Crystal & Symmetry & Theory & Permittivity at 633 nm (ε1) & Permittivity at 633 nm (ε2) \\
\hline
LaCeHgO2 & #107 & r²SCAN & 0.71 & 4.0 \\
Sr2CaSi2 & Immm & r²SCAN & 14 & 19 \\
Zn7Ga6 & #166 & r²SCAN & -49 & 23 \\
Ta14NbAl & #65 & r²SCAN & -7.9 & 15 \\